First-principles data

| compound | symmetry | case | method | remark | result |
|---|---|---|---|---|---|
| reaction Ti(CH3)Cp2* → Ti(CH3)(Cp)* + (Cp)* on Si-terminated TiSi(210) (axes b < c < a) | - | - | harmonic transition-state theory on optB88-vdW//rev-vdW-DF2 | the same calculation in rev-vdW-DF2 missed its lab check on barriers; the barrier may be too low, as DFT didn't follow the whole path | log10 of the forward rate constant in s⁻¹ (200 °C) 10.9; log10 of the forward rate constant in s⁻¹ (300 °C) 11.3; log10 of the forward rate constant in s⁻¹ (400 °C) 11.6; log10 of the backward rate constant in s⁻¹ (300 °C, per site at unit coverages) 3.8 |
| amorphous Ga-Zn-O with Ga:Zn = 1:2 | - | O atom (neighbours Ga at 1.89 Å (which has 3 O), Ga at 1.89 Å (5 O), Zn at 1.96 Å (4 O); 3.18 Å from the defect) at an O vacancy (charge 0; the missing O was bonded to 2 Ga and 1 Zn; nearest metals Zn at 1.5 Å, Ga at 1.9 Å, Ga at 2.4 Å, Ga at 2.9 Å and Zn at 3.2 Å) | LAK with a full core hole on r2SCAN geometries | such values missed their lab check; a learned potential made the glass; includes a lasting rearrangement of the glass | shift of the onset of the O K-edge absorption (relative to the same atom without the defect) -0.63 eV; shift of the centroid of the O K-edge absorption (relative to the same atom without the defect) 0.15 eV |
| H:Si0.5Ge0.5(100)-2×1 with both atoms of every dimer singly H-terminated | - | band of the rock of CH2 bonded to C and N (mixed with the rock of CH3 bonded to C; 2 modes per cell) at the reacting site after the step Si-H* + Hf(NEtMe)4 → Si-Hf(NEtMe)3* + HNEtMe, A_cell = 1.2 nm² | r2SCAN+rVV10 | not checked against measurements; one random arrangement of the alloy; the product may have lower forms | infrared intensity (per cell, field normal to the surface) 1.0 km/mol |
| ScAl | Pm-3m, No. 221 | free-standing wire, 0.64 nm across and running along [110],, 8 atoms per unit cell, composition Al4Sc4 | r2SCAN meta-GGA | - | share of the bulk's bonds lost in the ideal cut (bonds of up to 3.51 Å) 46 %; share of undercoordinated atoms in the ideal cut 100 % |
| Zr substituting for Rh at the Σ3 (111)[1-10] symmetric tilt grain boundary in CsCl-type RhAl | - | one solute atom per 0.61 nm² | DFT (PBEsol) | not checked against measurements | segregation energy from a substitutional site in bulk RhAl (negative if bound) (most stable site) -2.29 eV |
| the gas-phase dissociation YCl2(NiPr2)⁺ → YCl2⁺ + NiPr2 | - | - | ωB97M-V//ωB97X-D3(BJ) | not checked against measurements | dissociation energy at 0 K 3.02 eV |
| [MoO2(C2H3O2)(C2H4O2)(OH)(H2O)] = [MoO3(C2H3O2)(C2H4O2)]⁻ + H2O + H⁺ in water | - | ligand, in any protonation state: acetate | ωB97M-V/SMD//B3LYP-D4 with no outer waters and a literature proton hydration energy | this method missed its lab check; the method's mean absolute error on like measurements is 4.1 log units | pKa at 25 °C -2.7; standard Gibbs energy of reaction at 25 °C -15.3 kJ/mol |
| clean silver (111) surface | - | ordered monolayer of the amine C8H19N (R-NH2 → RNH2*, R = octyl) | rev-vdW-DF2 | this kind of calculation missed its lab check; at one density or more, not every molecule is bonded to the surface | packing density with the lowest energy per molecule (out of 3.97, 4.63 and 5.56) 5.56 molecules/nm² |